Calculated properties

| Crystal | Space group | System | lab value | Method | Result |
|---|---|---|---|---|---|
| ordered PbS₀.₂₅Te₀.₇₅ | C2/m | under uniaxial strain of -0.75% in the [010] direction | - | DFT-HSE06 | calculated smallest direct gap 1.135 eV |
| AlB2-type MnB2 | P6/mmm | - | saturation moment per atom = 0.19 μB (per Mn atom, corrected for Mn3B4 impurity) | DFT-PBEsol | magnetic moment 0.00 μB per atom |
| In₂GaAsBi₂ | I4̄m2 | - | - | DFT (LDA) | bulk modulus 47 GPa |
| TiTaMo₆ | Amm2 | - | - | EAM (force field) | volume 16.1 Å³ per atom |
| Cd₂SnSiAs₄ | I4̄ | - | - | DFT-HSE06 | volume 26.1 Å³ per atom |
| Y₂ScZrP₄ | P2/m | - | - | PET-OMAD-S (machine-learned potential) | shear modulus (Hill average) 66.31 GPa; Young's modulus (Hill average) 164.1 GPa; Poisson's ratio (Hill average) 0.237; longitudinal speed of sound in a polycrystal 6.475 km/s; transverse speed of sound in a polycrystal 3.801 km/s; elastic Debye temperature 463.7 K |
| TiPdNiGa | F4̄3m | in the TiPdNiAl lattice | - | r2SCAN+rVV10 | density of states within about 0.2 eV of the Fermi level 0.784 states/eV per atom; mean Fermi velocity 3.025 10⁵ m/s; largest spin moment on one atom 0.000 μB |
| Mg2HgZn5S8 | P3m1 | - | - | PBEsol+D3(BJ) | hole mass (harmonic mean over directions) 0.523 m_e |